Calculated properties

* LaFe2Ga3 [Cmcm]: DFT (r2SCAN) maximum integrated spin magnetization within an atomic sphere 2.55 μB, total energy of the lowest non-AM ordering minus that of the lowest AM ordering -390 meV per magnetic atom
* AlIn₂Ti₅ [I4/mmm, tetragonal]: DFT (r2SCAN) maximum integrated spin magnetization within an atomic sphere 0.57 μB
* MgGaCrS4 [Imma]: DFT (r2SCAN) maximum integrated spin magnetization within an atomic sphere 2.76 μB, total energy of the lowest non-AM ordering minus that of the lowest AM ordering -30 meV per magnetic atom
* FeZrScSi₂ [C2/m, monoclinic]: DFT (r2SCAN) maximum integrated spin magnetization within an atomic sphere 2.00 μB
* PuAg₂Rb₂Te₄ [C2/m, monoclinic]: r²SCAN+rVV10 maximum integrated spin magnetization within an atomic sphere 4.68 μB
* FeY₃C₄ [Immm, orthorhombic]: DFT (r2SCAN) maximum integrated spin magnetization within an atomic sphere 2.68 μB
* Fe₅CrSc₂B₂ [P42₁2, tetragonal]: DFT (r2SCAN) maximum integrated spin magnetization within an atomic sphere 2.46 μB, total energy of the lowest non-AM ordering minus that of the lowest AM ordering -19 meV per magnetic atom
* Sr4MnN4 [P-1]: DFT (r2SCAN) maximum integrated spin magnetization within an atomic sphere 1.45 μB
* Ag₃PtHf₂ [P4mm, tetragonal]: DFT (r2SCAN) maximum integrated spin magnetization within an atomic sphere 0.18 μB
* Fe2Cr(PO4)3 [R-3c]: r²SCAN+U maximum integrated spin magnetization within an atomic sphere 3.97 μB, average spin splitting within 1 eV below the valence band maximum 0.014 eV, average spin splitting within 1 eV above the conduction band minimum 0.003 eV, total energy of the lowest non-AM ordering minus that of the lowest AM ordering 1.1 meV per magnetic atom
* NbCoRuGa [F-43m]: DFT (r2SCAN) maximum integrated spin magnetization within an atomic sphere 1.46 μB
* Ti3NbS6 [R-3]: DFT (r2SCAN) maximum integrated spin magnetization within an atomic sphere 0.73 μB
* Ga₅ZnCo₄ [P4/mmm, tetragonal]: DFT (r2SCAN) maximum integrated spin magnetization within an atomic sphere 0.95 μB
* NpBi₂Ag₂S₆ [C2/m, monoclinic]: r²SCAN+rVV10 maximum integrated spin magnetization within an atomic sphere 2.97 μB
* ZnCoFeTa [F4̄3m, cubic]: DFT (r2SCAN) maximum integrated spin magnetization within an atomic sphere 1.99 μB
* CeCmCl₅ [P2₁/m, monoclinic]: r²SCAN+U maximum integrated spin magnetization within an atomic sphere 6.85 μB
* Ta₂Co₂O₇ [C2/m, monoclinic]: r²SCAN+U maximum integrated spin magnetization within an atomic sphere 2.59 μB
* K₂NiCO₇P [P2₁/m, monoclinic]: r²SCAN+U maximum integrated spin magnetization within an atomic sphere 1.30 μB
* FeAsO [P2₁/c, monoclinic]: DFT (r2SCAN) maximum integrated spin magnetization within an atomic sphere 2.75 μB, total energy of the lowest non-AM ordering minus that of the lowest AM ordering -44 meV per magnetic atom
* Cr₃Ag₂SbS₈ [R3̄m, rhombohedral]: DFT (r2SCAN) maximum integrated spin magnetization within an atomic sphere 2.75 μB
* TiIBr2 [Amm2]: r²SCAN+U+rVV10 maximum integrated spin magnetization within an atomic sphere 0.82 μB, total energy of the lowest non-AM ordering minus that of the lowest AM ordering -0.5 meV per magnetic atom
* CrBaSe₂ [P4/nmm, tetragonal]: r²SCAN+rVV10 maximum integrated spin magnetization within an atomic sphere 3.42 μB
* Rb2NaCrI6 [C2/m]: r²SCAN+U+rVV10 maximum integrated spin magnetization within an atomic sphere 3.22 μB
* NpTlRb₂Se₄ [P2/m, monoclinic]: r²SCAN+rVV10 maximum integrated spin magnetization within an atomic sphere 3.43 μB